First-principles data

compound & symmetry & case & theory & remark & result \\
\hline
hexagonal LaCeCu$_2$Sn$_2$ & P-6m2, hexagonal & 2 + 2 superlattice & PBEsol & doubtful: the average over energy may be far from the value at the Fermi level itself, and can even change the other way & DOS near E$_F$ (about ±0.4 eV) 1.310 states/eV per atom; spin polarisation of the electronic states near the Fermi level 45.10 % \\
tetragonal Sn$_2$GeSiO$_8$ & I-4, tetragonal & - & GW (G₀W₀@PBE) & - & calculated E$_g$ 3.0 eV \\